- Sc2Rh5P2 in P4/mmm: r²SCAN mean Bader charge (Sc) 1.69 e, mean Bader charge (Rh) -0.59 e, mean Bader charge (P) -0.22 e
- CaBiGaB2O7 in Cmm2: r²SCAN mean Bader charge (Ca) 1.63 e, mean Bader charge (Bi) 2.02 e, mean Bader charge (Ga) 1.97 e, mean Bader charge (B) 2.43 e, mean Bader charge (O) -1.50 e
- Zr6AuIn in P4/mmm: r²SCAN mean Bader charge (Zr) 0.64 e, mean Bader charge (Au) -2.29 e, mean Bader charge (In) -1.54 e
- CaScF5 in C2/c: r²SCAN mean Bader charge (Ca) 1.72 e, mean Bader charge (Sc) 2.26 e, mean Bader charge (F) -0.79 e